Calculated properties

At the SG4 level, Al₂AsN (space group Cm, No. 8) shows a m_e* of 0.19 m_0.
At the r2SCAN level, neutral Y on the In site (site 2 of 2) in LaYIn₆ (space group P6̄m2, No. 187) (24-atom cell) shows a near-Fermi-level density of states (DOS, window half-width ≈ 0.4 eV) of 0.425 states/eV per atom.
At the r²SCAN+SOC level, Sc₂Au₃In (space group P3̄m1, No. 164) shows a near-Fermi-level density of states (DOS, window half-width ≈ 0.4 eV) of 0.477 states/eV per atom.
According to PBEsol, Ti₃MoRu₂ (space group P4/mmm, No. 123) has a near-Fermi-level density of states (DOS, window half-width ≈ 0.2 eV) of 0.686 states/eV per atom, a VRH shear modulus G of 88.72 GPa, a VRH-averaged elastic modulus E of 234.2 GPa, a c11 of 363.6 GPa, a c12 of 157.6 GPa and a c13 of 135.9 GPa.
At the PET-OMAD-S (machine-learned potential) level, a neutral Ti vacancy (next to 1 Al, 8 Ru and 5 Ti) in Ti5Ru8Al3 (space group P2/m) (32-atom cell, from the pure elements) shows a defect formation energy of 4.78 eV.
At the HLE16 level, Mg₂CdSe₂Te (100) (space group Cmc2₁, No. 36) (13.0 Å film) shows a VBM depth below vacuum of 7.17 eV.
According to LDA+U, Ca2VO4 (space group Pbam) has a max. atomic spin moment m_s of 1.007 μB.
According to PBEsol, BaPdP (112̄0) (space group P6₃/mmc, No. 194) (8.3 Å film) has a calculated energy band gap of 0.00 eV.
At the r2SCAN level, a neutral missing Al atom (site 3 of 3) in Ga₃Al₄BN₈ (space group Cm, No. 8) (32-atom cell) (remark: doubtful: the cell, or its vacuum, may be too small for this result) shows a mean outward relaxation of the nearest neighbours around the defect of 0.266 Å and a largest displacement magnitude among host-lattice atoms of 0.623 Å.
At the r2SCAN level, Sb substituting for S (site 3 of 4) in AgS2 (space group Cc) (1 in 32) shows a calculated width of the largest electronic gap close to E_F of 0.948 eV and a calculated energy separation between the highest filled and lowest empty states of 0.000 eV.
At the HSE06 level, Pb5Se2Te3 (space group Immm) shows an average volume per atom of 32.5 Å³ per atom.
According to HSE06, ordered Rb₀.₅K₀.₅CO (space group Cmcm, No. 63) has a calculated energy band gap of 3.41 eV.
At the HISS+SOC level, a thin (110)-oriented layer of Sr₂CaMg₃ (about 9 Å thick (on the ordered crystal's own axes)) shows a work function Φ of 2.98 eV.
According to PBEsol, Sc₂RuBi (110) (space group P4/mmm, No. 123) (9.2 Å film) has a surface formation energy of 1.30 J/m².
According to PBEsol, hexagonal perovskite Ba₅Ta₄O₁₅ has a m_e* of 0.85 m_0.
At the r2SCAN level, substitutional Au on the Zn site in TaNiCuZn (space group F4̄3m, No. 216) (1 in 8) shows a near-Fermi-level density of states (DOS, window half-width ≈ 0.4 eV) of 0.459 states/eV per atom.
At the HSE06 level, Ca₄FeO₅ (110) (space group I4/m, No. 87) (10.4 Å film) shows a VBM depth below vacuum of 2.05 eV.
At the MACE-MPA-0 (machine-learned potential) level, CdSnO₃ (010) (space group P2₁/m, No. 11) (9.8 Å film) shows a surface formation energy of 0.97 J/m².
At the optB86b-vdW level, the (001) surface of Ba2AgO4 (space group I4/mmm) (19.3 Å film) shows a near-Fermi-level density of states (DOS, window half-width ≈ 0.2 eV) of 0.319 states/eV per atom.
At the PBEsol level, Fe4As4Sb3P (space group Cm) shows an average volume per atom of 16.1 Å³ per atom.
According to BLYP, ordered PdGe₀.₅Si₀.₅ (100) (space group P2₁, No. 4) (4.9 Å film) has a near-Fermi-level density of states (DOS, window half-width ≈ 0.2 eV) of 0.317 states/eV per atom.
At the PBEsol level, CuAuB₂S₄ (space group P1, No. 1) shows an enthalpy of formation of -0.23 eV per atom.
At the PBEsol level, LiCaGaF₆ (space group P312, No. 149) shows a bulk modulus B_0 of 68 GPa.
At the PBEsol level, Nb₂Pt₃ (001) (space group Immm, No. 71) (21.2 Å film) shows a surface formation energy of 2.75 J/m².